First-principles data

r2SCAN run on TiN (Fm-3m), in compression along [111], other stresses relaxed finished: shortest Ti–N bond length at peak stress among bonds present in the unstrained crystal = 2.1 Å, largest separation of initially neighbouring titanium and nitrogen atoms at the highest stress reached = 2.10 Å
ωB97X-D3(BJ) run on gaseous Ti(NMe2)2(OH)⁺, singlet, cation of: bis(dimethylamido)(hydroxo)titanium finished: distance from the Ti centre to the nearest ligand N atom = 1.813 Å, longest Ti(center)–N(ligand) distance = 1.833 Å, R_Ti–O = 1.766 Å, angle N-Ti-N = 117 deg, N-Ti-O bond angle (min.) = 112 deg, largest N–Ti–O bond angle = 120 deg
ωB97X-D3(BJ) run on gaseous Ti(NCO)4⁺, doublet, cation of: tetrakis(isocyanato)titanium finished: distance from the Ti centre to the nearest ligand N atom = 1.821 Å, longest Ti(center)–N(ligand) distance = 2.079 Å, minimum N-Ti-N angle = 97 deg, largest N–Ti–N bond angle = 114 deg